{"compound": "AlN (aluminum nitride)", "system": "hydrogen-scandium pair (H_i–Sc_Al), charge-state-specific ground-state geometry", "method": "r²SCAN", "remark": "not checked against measurements", "minimum eigenvalue of the elastic dipole tensor P(q = -1), electron chemical potential at the VBM (positive for a defect that expands the host) [eV]": 8.1, "intermediate principal value of the elastic dipole tensor (positive = expansive) for charge state -1, Fermi level at the VBM [eV]": 15.9, "P1 in the -1 charge state for EF = Ev (elastic dipole principal values ordered P1 ≥ P2 ≥ P3, positive for dilatation of the crystal) [eV]": 19.0}
{"compound": "LaF3(0001)", "system": "ligand transfer F* + SiFCl3 → Cl* + SiF2Cl2, which hands Cl to a top La atom (originally bonded to 9 F), 1.33 nm² cell", "method": "RPBE//r²SCAN+rVV10", "remark": "not checked against measurements; other bonds change too", "ΔEr from the lowest-energy bound state found to the separated products [eV]": -0.49}
{"compound": "amorphous Ga-Zn oxide (Ga:Zn = 1:1)", "system": "Zn atom (with a share of the trapped electrons; neighbours O at 1.94, 2.01 and 2.16 Å; nearest metal Ga at 2.53 Å; 1.73 Å from the defect) at an O vacancy with one H 2.5 Å away (charge -1; as H on metal; the missing O was bonded to 1 Ga and 2 Zn; the metals nearest to the vacant site are Ga at 1.6 Å, Zn at 1.7 Å, Zn at 2.2 Å, Ga at 2.9 Å and Ga at 3.3 Å)", "method": "r²SCAN", "remark": "a learned potential made the glass; metals trap two of the electrons", "Δns in the atomic sphere relative to the same atom without the defect": 0.08}
{"compound": "HCHO* → CH2* + O* step on the (0001) facet of Ru precovered with 1.3 DMBD per nm²", "system": "1.59 nm² cell, dmbd: 2,3-dimethylbutadiene", "method": "r²SCAN+rVV10//rev-vdW-DF2", "remark": "not checked against measurements", "ΔE of reaction with adsorbates at infinite separation [eV]": -1.24}
{"compound": "water molecule added to amorphous gallium–zinc oxide (Ga:Zn = 1:2), either intact or as two hydroxyl groups", "system": "at a site beside a void where it rests at charge 0 as two hydroxyls, with O bonded to Ga at 1.92 Å, Zn at 2.00 Å, Zn at 2.19 Å, and O bonded to Ga at 1.86 Å, Zn at 1.95 Å, Fermi level at the conduction band minimum, against water vapour", "method": "r²SCAN", "remark": "a learned potential made the glass; not checked against measurements, and a related check on crystals missed; without dispersion; one site in one model", "formation energy in charge state 0 [eV]": -1.33}
{"compound": "SiO2(101) (α-cristobalite, single SiOH: 4.9 nm⁻²)", "system": "O atom (in C5H15N2O3Sn; bonded to O and Sn) of the adsorbed product of the step O-SnMe(NMe2)2* + O3 → O-Sn(NMe2)2(OOOMe)* (earlier: SnMe(NMe2)3 binds at O-H and loses NMe2 as HNMe2), adsorbate coverage of 0.61 per nm²", "method": "r²SCAN ΔSCF on r²SCAN+rVV10 geometries", "remark": "its lab check passed, but had no case like this; the product may have lower forms; less sure, as electrons probably drifted into a level that the hole pulls down", "O 1s core ionization energy (relative to the vacuum level of the surface with no adsorbate, calibrated using one experimental peak) [eV]": 538.24, "ΔEB(O 1s) relative to the substrate line [eV]": 0.26, "final-state (screening) contribution to the O 1s binding energy shift from the substrate line [eV]": -1.05}
{"compound": "intermediate in the aqueous cleavage of the Si-Si bond of Si(SiH3)F2-SiH3 (a cluster model of silicon) by H3PO4", "system": "3 further explicit waters, etchant at 1 mol/L, associative path; at this point: adduct", "method": "B3LYP-D4/C-PCM", "new Si–O bond length [Å]": 2.445, "∠(new ligand–central atom–leaving group) [°]": 74}
{"compound": "HfO2(-111) (monoclinic, hydroxylated, 2.3 terminal OH nm⁻² + 2.3 bridging OH nm⁻²)", "system": "N atom (in C7H11NZr; bonded to 2 C and Zr, and to Hf of the surface) of the adsorbed product of the step O-H* + O-Zr(C5H5)(NMe2)2* → (O)2Zr(C5H5)(NMe2)* + HNMe2 (earlier: ZrCp(NMe2)3 binds at O-H and loses NMe2 as HNMe2), adsorbate coverage of 0.76 per nm²", "method": "PBEsol ΔSCF on r²SCAN+rVV10 geometries", "remark": "its lab check passed, but had no case like this; the product may have lower forms", "N 1s core ionization energy (relative to the vacuum level of the surface with no adsorbate, calibrated using one experimental peak) [eV]": 403.18}
{"compound": "vacuum-separated ZrO2 (011) slab containing 8 cation planes and constructed from the non-centrosymmetric orthorhombic structure (space group Pca2_1)", "system": "polar c axis, -1.5% in-plane biaxial strain, unpassivated", "method": "r²SCAN+rVV10", "remark": "not checked against measurements; it may have no barrier to the lower form; only metastable", "effective CN in cation plane 7, counted from the surface toward which the polarization points": 6.3, "effective CN in cation plane 8, counted from the surface toward which the polarization points": 5.3}
{"compound": "the reaction SiH3N(CH3)2* → SiH2N(CH3)2* + H* on Si-terminated IrSi(011) (axes b < a < c) precovered with 7.6 Si per nm²", "system": "1.57 nm² cell", "method": "harmonic transition-state theory on optB88-vdW//rev-vdW-DF2", "remark": "the same calculation in rev-vdW-DF2 missed its lab check on clean surfaces' barriers; may be too fast, as any rise to the separated fragments isn't counted", "base-10 logarithm of the forward reaction rate constant in s⁻¹ at 200 °C": 8.7, "base-10 logarithm of the forward reaction rate constant in s⁻¹ at 300 °C": 9.3, "base-10 logarithm of the forward reaction rate constant in s⁻¹ at 400 °C": 9.7, "log10 of the reactive sticking probability at 300 °C": -0.4}
{"compound": "adsorbed Al(C2H5)3 on Al-terminated Al3Ti(110) carrying 10.0 pre-adsorbed Cl per nm²", "system": "surface cell area 1.4 nm²", "method": "r²SCAN+rVV10//rev-vdW-DF2", "remark": "the same calculation in rev-vdW-DF2 missed its lab check on clean surfaces; the surface itself rearranges; the layer has a lower arrangement that the search missed; may include a further rebuilding of the surface", "Ead (negative = bound) [eV]": -0.80}
{"compound": "phosphorus in-diffusion at Rh(111)", "system": "θ = 1.8 P atoms nm⁻², penetration from the preferred surface site to the preferred site 2.15–4.3 Å deep", "method": "rev-vdW-DF2", "remark": "not checked against measurements; the saddle leads to a state with a displaced host atom", "overall energy barrier without zero-point correction [eV]": 3.85, "ZPE-corrected barrier minus uncorrected barrier [eV]": 0, "pre-exponential factor at 300 °C [s⁻¹]": 3.6e+12}